crystal  space group  system  functional  isomer shift against InSb (Sb) [mm/s]  quadrupole coupling (Sb) [mm/s]  field gradient Vzz (Sb) [×10²¹ V/m²]  field gradient's asymmetry (Sb)
monoclinic Ca5Sb2  C2/c, #15  121Sb Mössbauer effect  r2SCAN+rVV10  1.25  -2.95  6.74  0.72